At the HSE06 ΔSCF on r2SCAN+rVV10 geometries level, a surface Hf atom (bonded to 6 O, and to O of the adsorbate; 1.9 Å below the adsorbate-free surface's top heavy atom) beside the adsorbed product of the step O-Hf(C5H5)(NMe2)2* + O3 → O-Hf(C5H5)(NMe2)(NMeCH2-OOOH)* (earlier: HfCp(NMe2)3 binds at O-H and loses NMe2 as HNMe2) on hydroxylated m-HfO2(-111) with terminal and bridging OH coverages of 2.3 and 2.3 nm⁻² (at a coverage of 0.76/nm²) (remark: its lab check passed, but had no case like this; the product may have lower forms; less sure for a transition metal in a compound) shows a Hf 4f7/2 relative binding energy (substrate line set to zero) of 0.10 eV.
According to a mean-field microkinetic model on RPBE//rev-vdW-DF2 (worse than guessing on published processes), ruthenium thermal ALD on the Ru(0001) surface by alternating Ru(DMBD)(CO)3 and CH3CH2OH pulses (doses: 10 Pa for 2 s then 100 Pa for 10 s, with 5 s purges, dmbd: 2,3-dimethylbutadiene) (remark: this model missed its lab check; the model has no sink for the precursor's carbon, so any that stays limits growth; no growth of Ru, with solid C favoured; that may be false, as this functional puts deposition too far uphill; not yet steady) has a net Ru atom uptake per ALD cycle at 400 °C of 0.00 atoms/nm².
At the r2SCAN+rVV10 level, the reaction Mo(NtBu)2(NMe2)* + H2 → MoH(NtBu)(NHtBu)(NMe2)* on O-Mo(NtBu)2(NMe2)* on amorphous Al2O3 (7.2 OH nm⁻²) formed from (tBuN)2(NMe2)2Mo and O-H* by HNMe2 elimination (2.22 nm² supercell) (remark: not checked against measurements; one patch of a glass that a learned potential made; the precursor's own reaction is doubtful; the slab has a lower form) shows an activation barrier from the adsorbed state of 1.65 eV, an ETS relative to the separated reactants of 1.56 eV and a ΔE_rxn (separated reactants → adsorbed products) of -0.03 eV.
At the DFT (r2SCAN) level, an In atom (bonded to 4 O; to 5 O without the defect; 3.68 Å from the defect) at interstitial H (charge +1; as a hydroxyl; nearest metals Ga at 2.5 Å, In at 2.7 Å, Zn at 2.7 Å, In at 2.9 Å and Ga at 2.9 Å) in amorphous 1:2:1 indium-gallium-zinc oxide (remark: such values missed their lab check, which had only other elements; a learned potential made the glass) shows a ¹¹⁵In NQCC (C_Q) of 183 MHz and a ηQ of 0.41.